[DFT-r2SCAN] Mo (space group Im-3m), free-standing 0.73 nm thick (111) film, slab of 8 atomic layers, ordered H adlayer (5.8 atoms/nm²) on the top surface (remark: not checked against measurements): adsorption energy per H atom (against ½ H2, negative if bound, without zero-point energy) = -0.84 eV
[DFT-r2SCAN] MoSi2 (space group I4/mmm), free-standing 0.68 nm thick (110) film, slab of 3 atomic layers, ordered H adlayer (5.6 atoms/nm²) on the top surface (remark: not checked against measurements): adsorption energy per H atom (against ½ H2, negative if bound, without zero-point energy) = -0.11 eV